First-principles data

Crystal & Space group & Functional & Result & expt. \\
\hline
NaSnP & P6$_{3}$mc & DFT (PBE) & density 3.65 g/cm³; cohesive energy 2.90 eV/atom & - \\
dicobalt silicate & I$\bar{4}$2d & r²SCAN+U & density 4.32 g/cm³; energy above competing phases 10 meV/atom & Co2SiO4 (orthorhombic, Pnma): density 4.63 g/cm³ (298 K) \\
Pt6S5Br2 & Imm2 & HSE06+D3 & density 9.72 g/cm³; energy above competing phases 195 meV/atom & - \\
Ba$_{14}$Mn$_{14}$WO$_{31}$ & F23 & r²SCAN+U & density 5.03 g/cm³; energy above competing phases 118 meV/atom & - \\